Within GGA-PBE, Al4As3Sb [R3m] (+3.6% biaxial strain in the (10-10) plane, other dimensions held) is found to have a mean electron mass of 0.08 electron masses. Within GGA-PBE, LuBiAl2O6 [P4/mmm] (at 2.5 GPa) is found to have a lowest optical phonon at the zone centre (negative if imaginary) of -252.5 cm⁻¹.